- Si dangling bond (backed by two Si and one O) near the interface of SiO2 on Si(001) under 1.5% biaxial tension, 0.8 Å from interface 2 on the Si side: HISS (remark: one site in one model; the same calculation in HSE06 failed its lab check) (+1/0) charge transition level above the Si VBM 0.57 eV